HLE16 gives neutral interstitial H in KNiIrCl₆ (P312) (27-atom cell) a calculated width of the largest electronic gap close to EF of 0.801 eV and a calculated energy gap between occupied and unoccupied states of 0.801 eV. r²SCAN predicts that Zr₃Rh₂PdIn₃ (P6̄2m) has a calculated electronic band gap of 0.00 eV. HSE12s+SOC predicts that the (110) surface of PtGaGe (F-43m) (8.4 Å film) has a calculated electronic band gap of 0.00 eV. v2-sregTM predicts that a (0001)-oriented surface of Ir₂In₃ (P3̄m1) (22.0 Å film) has a work function φ of 4.33 eV. HSE06+BSE predicts that Ca₃V₂O₈ (R3̄m) has a binding energy E_bind of the lowest momentum-direct exciton of 1.756 eV, an energy of the lowest optically active exciton of 3.953 eV, a strong-absorption onset (α = 10 μm⁻¹) of 3.853 eV, a reflectance at 589 nm of 12.04 % and a n(589 nm) of 2.062. In experiments on Ca3V2O8 (R3c), the refractive index is 1.89 (single crystal). r²SCAN predicts that Pt substituting for Cu in NaCuTiS3 (Pnma) (1 in 8) has an a-axis length of 12.91 Å, a lattice constant b of 3.564 Å, a c-axis lattice parameter of 9.614 Å, an average distance from the dopant site to its 8 nearest neighbors of 2.561 Å and a volume change per atom of 0.270 %. GGA-PBEsol gives the neutral Cu self-interstitial in Sr₂Cu₃Se₂O₂ (I4/mmm) (36-atom cell, from the pure elements) (remark: doubtful: a missing or small moment may come from starting with too little spin, or none) an E_form of 1.47 eV. DFT-LDA predicts that Ru substituting for Co in CaCo2SiP (I4mm) (1 in 10) has a D(E) averaged from about 0.4 eV below to about 0.4 eV above EF of 0.598 states/eV per atom.